- bare NiAl(110), Si atom (bonded to 4 O, and to Ni of the surface) of intact adsorbed Si(OEt)4, coverage 1.08 per nm²: RPBE ΔSCF on r²SCAN+rVV10 geometries (remark: its lab check passed, but had no case like this; partly dissociated, with a bond stretched by over 18%) binding energy of the Si 2p3/2 photoemission line (zero at the Fermi level, calibrated using one measured line) 101.65 eV
- clean CoSi₂(111) surface with Si–Co–Si trilayer termination, surface Si atom (bonded to 3 Co and 3 Si, and to F of the adsorbate; 0.1 Å above the adsorbate-free surface's top heavy atom) beside reacted hexafluorobutadiene (split into C4F5 (on Co and Si) and F (on Si)), θ = 0.91 nm⁻²: r²SCAN ΔSCF on r²SCAN+rVV10 geometries (remark: its lab check passed, but had no case like this; other products may be lower) binding energy of the Si 2p3/2 photoemission line (zero at the Fermi level, calibrated using one measured line) 99.83 eV, Si 2p3/2 chemical shift referenced to the substrate's own Si 2p3/2 line 0.44 eV, initial-state component of the Si 2p3/2 binding energy shift with respect to the substrate line 0.30 eV, screening component of the substrate-referenced silicon 2p3/2 binding-energy shift 0.14 eV
- NH₂/H-terminated Si(100)-(2×1) (one of each per dimer, all NH₂ on the same side of the dimer row), surface Si atom (bonded to N and 3 Si; 1.7 Å below the surface's top heavy atom; one of 4 alike): r²SCAN ΔSCF on r²SCAN+rVV10 geometries vacuum-referenced Si 2p3/2 core-level binding energy calibrated against one experimental peak 103.94 eV, Si 2p3/2 chemical shift referenced to the substrate's own Si 2p3/2 line 0.69 eV, initial-state component of the Si 2p3/2 binding energy shift with respect to the substrate line 0.36 eV, screening component of the substrate-referenced silicon 2p3/2 binding-energy shift 0.33 eV
- clean C54-TiSi₂(001), surface Si atom (bonded to 4 Ti and Si, and to Ga of the adsorbate; level with the adsorbate-free surface's top heavy atom) beside intact adsorbed GaEt3, θ = 0.64 nm⁻²: RPBE ΔSCF on r²SCAN+rVV10 geometries (remark: its lab check passed, but had no case like this; the thin slab distorts; the surface is metastable, as it has a lower form; at best metastable, as a reacted form is lower) binding energy of the Si 2p3/2 photoemission line (zero at the Fermi level, calibrated using one measured line) 99.15 eV, Si 2p3/2 chemical shift referenced to the substrate's own Si 2p3/2 line 0.07 eV
- SiO₂ (amorphous, dried, strained and exposed Si, free OH: 1.4/nm²), surface Si atom (bonded to 4 O, and to S of the adsorbate; 1.5 Å below the adsorbate-free surface's top heavy atom) beside intact adsorbed BuSH, θ = 0.69 nm⁻²: r²SCAN ΔSCF on r²SCAN+rVV10 geometries (remark: its lab check passed, but had no case like this; one small patch, and a learned potential made the glass; the surface is metastable, as it has a lower form) EB(Si 2p3/2) (adsorbate-free surface E_vac = 0, calibrated to one experimental line) 109.23 eV, Si 2p3/2 chemical shift referenced to the substrate's own Si 2p3/2 line 0.42 eV, initial-state component of the Si 2p3/2 binding energy shift with respect to the substrate line 0.87 eV, screening component of the substrate-referenced silicon 2p3/2 binding-energy shift -0.45 eV
- pristine Mo(110), Si atom (in C6H16NSi; bonded to 2 H and N, and to 3 Mo of the surface) of reacted SiH3(NiPr2) (split into C6H16NSi (on Mo) and H (on Mo)), θ = 0.89 nm⁻²: RPBE ΔSCF on r²SCAN+rVV10 geometries (remark: its lab check passed, but had no case like this; other products may be lower) binding energy of the Si 2p3/2 photoemission line (zero at the Fermi level, calibrated using one measured line) 99.97 eV
- NiSi(010) (clean surface, Pnma indexing, b = shortest axis), surface Si atom (bonded to H, 4 Ni and Si; 0.2 Å above the adsorbate-free surface's top heavy atom) beside reacted HCl (split into Cl (on Si) and H (on Si)), θ = 0.89 nm⁻²: r²SCAN ΔSCF on r²SCAN+rVV10 geometries (remark: its lab check passed, but had no case like this; the thin slab distorts; the surface is metastable, as it has a lower form; other products may be lower) binding energy of the Si 2p3/2 photoemission line (zero at the Fermi level, calibrated using one measured line) 99.13 eV, Si 2p3/2 chemical shift referenced to the substrate's own Si 2p3/2 line -0.44 eV, initial-state component of the Si 2p3/2 binding energy shift with respect to the substrate line -0.54 eV, screening component of the substrate-referenced silicon 2p3/2 binding-energy shift 0.10 eV
- bare Si₀.₅Ge₀.₅(100) in the p(2×2) buckled-dimer reconstruction, surface Si atom (bonded to Si and 2 Ge, and to Cl of the adsorbate; 0.4 Å below the adsorbate-free surface's top heavy atom) beside reacted MoO2Cl2 (split into ClMoO2 (on Ge and Si) and Cl (on Si)), θ = 0.82 nm⁻²: HSE06 ΔSCF on r²SCAN+rVV10 geometries (remark: its lab check passed, but had no case like this; one random arrangement of the alloy; other products may be lower) EB(Si 2p3/2) (adsorbate-free surface E_vac = 0, calibrated to one experimental line) 104.71 eV, Si 2p3/2 chemical shift referenced to the substrate's own Si 2p3/2 line 0.49 eV
- bare β-Si3N4(0001), surface Si atom (bonded to 3 N, and to Cl of the adsorbate; 0.3 Å below the adsorbate-free surface's top heavy atom; one of 3 alike) beside intact adsorbed HfCl4, coverage 0.67 per nm²: r²SCAN ΔSCF on r²SCAN+rVV10 geometries (remark: its lab check passed, but had no case like this; the surface is metastable, as it has a lower form; partly dissociated, with a bond stretched by over 18%) EB(Si 2p3/2) (adsorbate-free surface E_vac = 0, calibrated to one experimental line) 107.59 eV, Si 2p3/2 chemical shift referenced to the substrate's own Si 2p3/2 line 0.78 eV, initial-state component of the Si 2p3/2 binding energy shift with respect to the substrate line 0.82 eV, screening component of the substrate-referenced silicon 2p3/2 binding-energy shift -0.04 eV
- Ru(0001)-(2×2) with 0.25 ML of O in hcp sites, Si atom (in SiH; bonded to H, and to O and 3 Ru of the surface; one of 2 alike) of reacted Si2H6 (split into 2 × SiH2 (on O and Ru) and 2 × H (on Ru)), θ = 0.99 nm⁻²: r²SCAN ΔSCF on r²SCAN+rVV10 geometries (remark: its lab check passed, but had no case like this; other products may be lower) binding energy of the Si 2p3/2 photoemission line (zero at the Fermi level, calibrated using one measured line) 100.71 eV
- hydroxylated α-Al2O3(0001), with 15.3 bridging OH per nm², Si atom (in C4H12NSi; bonded to 2 H and N, and to O of the surface) of the adsorbed product of the step O-H* + SiH2(NHtBu)2 → O-SiH2(NHtBu)* + tBuNH2, coverage 0.73 per nm²: HSE06 ΔSCF on r²SCAN+rVV10 geometries (remark: its lab check passed, but had no case like this; the product may have lower forms) EB(Si 2p3/2) (adsorbate-free surface E_vac = 0, calibrated to one experimental line) 105.59 eV
- bare m-HfO₂(1̄11) surface, Si atom (in SiH3; bonded to 3 H, and to O of the surface) of reacted SiH4 (split into SiH3 (on O) and H (on Hf)), θ = 0.76 nm⁻²: HSE06 ΔSCF on r²SCAN+rVV10 geometries (remark: its lab check passed, but had no case like this; other products may be lower) EB(Si 2p3/2) (adsorbate-free surface E_vac = 0, calibrated to one experimental line) 105.88 eV